First-principles data

gas-phase dissociative ionization e⁻ + i-C3F7 → C3F6⁺ + F + 2 e⁻, parent molecule: heptafluoroisopropyl radical by PBE0-D3(BJ)//ωB97X-D3(BJ) (remark: not checked against measurements) -> thermodynamic threshold energy at 0 K 13.09 eV
ion-pair production in the gas phase (e + CrO$_{2}$I$_{2}$ → CrOI$_{2}$⁺ + O⁻ + e) by B2GP-PLYP-D3(BJ)//ωB97X-D3(BJ) (remark: not checked against measurements; the double hybrid and the other functionals disagree; a ground state's spin is unsure) -> thermodynamic threshold energy at 0 K 14.55 eV